Computed values

Q: What does DFT-PBEsol give for tetragonal Ni1 Rh1 Ta1 Zn1 in I-4m2, #119?
A: The incompressibility is 226 GPa.

Q: What does DFT-PBEsol give for hexagonal As1 N2 Ti3 in P6₃/mmc, #194?
A: The incompressibility is 218 GPa.

Q: What does DFT-PBEsol give for hexagonal Al2 Pd1 in P-62m, #189?
A: The incompressibility is 131 GPa.

Task: estimate the PET-OMAD-S (machine-learned potential) result for orthorhombic Mg1 N1 Zr3 in Pmmm, #47.
Answer: incompressibility 94 GPa

Q: What does MACE-MPA-0 (machine-learned potential) give for Sr2AgAuO4 in C2/m?
A: The incompressibility is 75 GPa.

Task: estimate the DFT-PBEsol result for rhombohedral Hf1 O3 Zn1 in R-3, #148.
Answer: incompressibility 169 GPa

Task: estimate the DFT-PBEsol result for Rb4HCl3 in Pm-3m.
Answer: incompressibility 16 GPa

Q: What does PET-MAD-S 1.6 (machine-learned potential) give for In5Sb3Se3 in Pmm2?
A: The incompressibility is 26 GPa.

Q: What does PET-OMAD-S (machine-learned potential) give for orthorhombic Ca1 Pb1 Sn1 Te3 in Imm2, #44?
A: The incompressibility is 39 GPa.

Task: estimate the PET-OMAD-S (machine-learned potential) result for L21 TiNi₂Ga.
Answer: incompressibility 169 GPa

Q: What does DFT-PBEsol give for hexagonal C2 S1 V4 Zn1 in P-6m2, #187?
A: The incompressibility is 188 GPa.

Q: What does SevenNet-l3i5 (machine-learned potential) give for Mn5CoPt2 in I4/mmm?
A: The incompressibility is 168 GPa.